| Compound | System | Method | Remark | Result |
|---|---|---|---|---|
| a regular Si-Si bond with added F near the interface of SiO2 on relaxed Si0.5Ge0.5(001) | 0.7 Å into the Si0.5Ge0.5 from interface 2 | HISS | one site in one model; not checked against measurements | passivation reaction energy (negative if exothermic) exchanging atoms with F2 molecules (Fermi level at mid-gap of Si0.5Ge0.5) -3.04 eV; passivation reaction energy (negative if exothermic) from HF, releasing 1/2 H2 (Fermi level at mid-gap of Si0.5Ge0.5) 0.00 eV |
| interface model 2 of SiO$_2$ on Si(001) | Si dangling bond (backed by three Si, a model of the Pb1 centre) with added F near the interface, 1.1 Å from interface 2 on the Si side | HSE06 | one site in one model; the site was built around H, so may be tight; a lower structure may be missing; not checked against measurements | passivation reaction energy (negative if exothermic) exchanging atoms with F2 molecules (Fermi level at mid-gap of Si) -4.61 eV; passivation reaction energy (negative if exothermic) from HF, releasing 1/2 H2 (Fermi level at mid-gap of Si) -1.71 eV |
| (V_O + F) complex near the SiO$_2$/Si$_{0.25}$Ge$_{0.75}$(001) interface, Si$_{0.25}$Ge$_{0.75}$ relaxed | d$_{int}$ = 0.0 Å (in a-SiO$_2$, from interface #1) | HSE06 | one site in one model; its depth differs with its charge; not checked against measurements | passivation reaction energy (negative if exothermic) exchanging atoms with F2 molecules (Fermi level at mid-gap of Si0.25Ge0.75) -2.95 eV; passivation reaction energy (negative if exothermic) from HF, releasing 1/2 H2 (Fermi level at mid-gap of Si0.25Ge0.75) -0.04 eV |
| near-interface O vacancy complexed with 2 F atoms at Si$_4$O$_5$N$_2$/Si(001) | d$_{int}$ = 0.6 Å (in a-Si$_4$O$_5$N$_2$, from interface #1) | HSE06 | one site in one model; its depth differs with its charge; not checked against measurements | passivation reaction energy (negative if exothermic) exchanging atoms with F2 molecules (Fermi level at mid-gap of Si) -9.69 eV; passivation reaction energy (negative if exothermic) from 2 HF, releasing H2 (Fermi level at mid-gap of Si) -3.88 eV |
| O-site C with added F close to the a-HfO$_2$/a-In$_2$O$_3$ interface | d$_{int}$ = 2.3 Å (in a-In$_2$O$_3$, from interface #1) | HSE06 | one site in one model; includes a wider rearrangement of the stack; a lower state of another sort isn't counted; an unsure charge correction; not checked against measurements | passivation reaction energy (negative if exothermic) exchanging atoms with F2 molecules (Fermi level at mid-gap of amorphous In2O3) -2.04 eV; passivation reaction energy (negative if exothermic) from HF, releasing 1/2 H2 (Fermi level at mid-gap of amorphous In2O3) 0.86 eV |
| dangling bond on a Ga atom bonded to three As, with F added, near the interface of HfO$_2$ on GaAs(110) | 0.9 Å into the GaAs from interface 1, its upper (110) face against HfO$_2$ | HISS | one site in one model; the site was built around H, so may be tight; a lower structure may be missing; the passivant also bonds to other atoms; not checked against measurements | passivation reaction energy (negative if exothermic) exchanging atoms with F2 molecules (Fermi level at mid-gap of GaAs) -4.95 eV; passivation reaction energy (negative if exothermic) from HF, releasing 1/2 H2 (Fermi level at mid-gap of GaAs) -1.91 eV |
| S-vacancy–2F complex near the interface of an amorphous HfO$_2$ overlayer on monolayer WS$_2$ | defect depth 1.5 Å from interface 1, host monolayer WS$_2$ | HISS | one site in one model; includes a wider rearrangement of the stack; not checked against measurements | passivation reaction energy (negative if exothermic) exchanging atoms with F2 molecules (Fermi level at mid-gap of monolayer WS2) -5.74 eV; passivation reaction energy (negative if exothermic) from 2 HF, releasing H2 (Fermi level at mid-gap of monolayer WS2) 0.34 eV |
| an O vacancy with added F near the interface of monoclinic HfO2(001) on amorphous SiO2 | 0.7 Å into the monoclinic HfO2 from interface 1 | r²SCAN | one site in one model; not checked against measurements | passivation reaction energy (negative if exothermic) exchanging atoms with F2 molecules (Fermi level at mid-gap of monoclinic HfO2) -5.36 eV; passivation reaction energy (negative if exothermic) from HF, releasing 1/2 H2 (Fermi level at mid-gap of monoclinic HfO2) -2.54 eV |
| near-interface O vacancy complexed with 2 F atoms at Al$_2$O$_3$/Si(001) | 0.2 Å inside the amorphous Al$_2$O$_3$ layer from interface 1, the top (001) Si face | HSE06 | one site in one model; not checked against measurements | passivation reaction energy (negative if exothermic) exchanging atoms with F2 molecules (Fermi level at mid-gap of Si) -7.83 eV; passivation reaction energy (negative if exothermic) from 2 HF, releasing H2 (Fermi level at mid-gap of Si) -2.02 eV |
| O vacancy with added F near the amorphous Al$_2$O$_3$/amorphous SiO$_2$ interface | d$_{int}$ = 1.7 Å (in a-SiO$_2$, from interface #1) | HISS | one site in one model; not checked against measurements | passivation reaction energy (negative if exothermic) exchanging atoms with F2 molecules (Fermi level at mid-gap of amorphous Al2O3) -5.86 eV; passivation reaction energy (negative if exothermic) from HF, releasing 1/2 H2 (Fermi level at mid-gap of amorphous Al2O3) -2.82 eV |
| an O vacancy with added F near the interface of amorphous Al2O3 on monolayer WSe2 | 1.7 Å into the amorphous Al2O3 from interface 1 | HISS | one site in one model; not checked against measurements | passivation reaction energy (negative if exothermic) exchanging atoms with F2 molecules (Fermi level at mid-gap of monolayer WSe2) -5.50 eV; passivation reaction energy (negative if exothermic) from HF, releasing 1/2 H2 (Fermi level at mid-gap of monolayer WSe2) -2.46 eV |
| HfO2/SiO2 on Si(110) | Si dangling bond (backed by three Si, a centre of the Pb family) with added F near the interface, 0.6 Å into the Si from interface 4, the lower (110) face of Si against SiO2 | HISS | one site in one model; the site was built around H, so may be tight; a lower structure may be missing; not checked against measurements | passivation reaction energy (negative if exothermic) exchanging atoms with F2 molecules (Fermi level at mid-gap of Si) -5.07 eV; passivation reaction energy (negative if exothermic) from HF, releasing 1/2 H2 (Fermi level at mid-gap of Si) -2.03 eV |